| formula | space group | method | interband part of Im ε(ω) at a photon energy of 3 eV | interband part of Im ε(ω) at a photon energy of 5 eV |
|---|---|---|---|---|
| In6CuSr | P4/mmm, tetragonal | r2SCAN | 13 | 3.0 |